Computed values

amorphous SiO$_{2}$ with 4.1 OH/nm², band of the symmetric C-H stretch of CH3 bonded to O (the lower in wavenumber of 2 such; one mode per cell) at the reacting site after the step O-H* + O-Hf(OMe)3* → (O)2Hf(OMe)2* + MeOH (earlier: Hf(OMe)4 monomer binds at O-H and loses OMe as MeOH), cell area 1.5 nm² by r2SCAN+rVV10 (remark: such values missed their lab check in r2SCAN+rVV10; one small patch, and a learned potential made the glass; the product may have lower forms) -> harmonic wavenumber 2937 cm-1, anharmonic wavenumber (Morse estimate) 2806 cm-1, harmonic wavenumber with D in place of H 2108 cm-1
amorphous Al$_{2}$O$_{3}$ with 7.2 OH/nm², band of the Al-O stretch of OH bonded to Al (mixed with the bend of OH bonded to Al; the 2nd highest in wavenumber of 3 such; one mode per cell), cell area 1.1 nm² by r2SCAN+rVV10 (remark: such values missed their lab check in r2SCAN+rVV10; one small patch, and a learned potential made the glass) -> harmonic wavenumber 785 cm-1
amorphous InGaZnO$_{4}$ with 6.9 OH/nm², band of the bend of OH bonded to Si (one mode per cell) at the reacting site after the step O-SiH3* + H2O → O-SiH2(OH)* + H2 (earlier: SiH3(NiPr2) binds at O-H and loses NiPr2 as HNiPr2), cell area 1.2 nm² by rev-vdW-DF2 (remark: such values missed their lab check in r2SCAN+rVV10; one small patch, and a learned potential made the glass; the product may have lower forms) -> harmonic wavenumber 1183 cm-1
4H-SiC(0001) slab with one OH adsorbed on every first-layer Si atom, band of the bend of OH bonded to Si (the lower in wavenumber of 2 such; 10 modes per cell) at the reacting site before the step O-H* + HfCl4 → O-HfCl3* + HCl, cell area 1.0 nm² by r2SCAN+rVV10 (remark: an idealized termination) -> harmonic wavenumber (intensity-weighted mean) 998 cm-1, harmonic wavenumber with D in place of H 754 cm-1